A (100) slab of Ta2Au (space group Fmmm, No. 69) (9.1 Å slab) was studied in HSEsol (remark: doubtful: it includes the strain energy of another functional's geometry), where its γ_surf equals 2.70 J/m2.